First-principles data

carbon in Fd3̄m, #227, substitutional palladium dopant (Pd_C), charge 0, spin 1, about C3v symmetry, nucleus: C with 4 C at 1.48 to 1.56 Å, 2.59 Å from the atom with the most spin, mean of 6 alike by HSE06 → carbon-13 contact hyperfine coupling -5.35 MHz, b(¹³C) (where A∥ = a + 2b) 0.65 MHz, atomic spin population (Voronoi partitioning) 0.009 electrons, integrated s spin density inside the atomic PAW sphere -0.002 electrons, Np↑ − Np↓ in the atom's PAW sphere -0.008 electrons
4H-silicon carbide in P6₃mc, #186, pair made of a carbon-site vacancy and vanadium substituting for silicon, 4H polytype, charge +1, spin 1, on the hexagonal site of C and the hexagonal site of Si, about C3v symmetry, nucleus: C with 4 Si at 1.86 to 1.91 Å, 3.48 Å from the atom with the most spin, mean of 6 alike by HSE06 → carbon-13 contact hyperfine coupling 2.25 MHz, b(¹³C) (where A∥ = a + 2b) 1.30 MHz, atomic spin population (Voronoi partitioning) 0.019 electrons, integrated s spin density inside the atomic PAW sphere 0.001 electrons, Np↑ − Np↓ in the atom's PAW sphere 0.011 electrons